First-principles data

vdW-DF2 gives a two-dimensional (2D) nanosheet of Nb2AgF12 [P-1] (thickness of 2 layers) a work function Φ of 8.79 eV.
hybrid DFT (HSE06) gives a neutral Ag interstitial in ScAg2GaS4 [I-4] (32-atom cell, from the pure elements) (remark: doubtful: it includes the strain energy of another functional's geometry) an E_f of 2.56 eV.
HISS gives CdInAsS (11-20) [R3m] (slab thickness = 8.5 Å) an EA of 3.79 eV.
DFT (PBEsol) predicts that scheelite-type ErCrO4 (remark: doubtful: differences from other cells or methods may come from unequal k-meshes, smearings or other settings) has a spin polarization around the Fermi energy of -39.77 %.